Simulation summary

1. V_O plus 2 N replacing 2 neighboring O, near the a-Al2O3/a-InGa3Zn2O8 heterointerface, at a depth of 0.7 Å in amorphous Al2O3 from interface 1: HSE06 (remark: one site in one model; a metastable level; the glass itself may hold the carrier; includes a wider rearrangement of the stack; this method missed its lab check) E(+2/+1) − EV, with EV of amorphous InGa3Zn2O8 2.36 eV, E(+1/0) − EV, with EV of amorphous InGa3Zn2O8 2.00 eV
2. O vacancy decorated with 2 H atoms near the amorphous HfO2/amorphous InGa3Zn2O8 interface, at a depth of 1.4 Å in amorphous InGa3Zn2O8 from interface 1: r2SCAN (remark: one site in one model; one charge is only metastable; the glass itself may hold the carrier; the passivant doesn't stay bonded at the defect; includes a wider rearrangement of the stack; the same calculation in HSE06 missed its lab check) E(+4/+2) − EV, with EV of amorphous InGa3Zn2O8 2.28 eV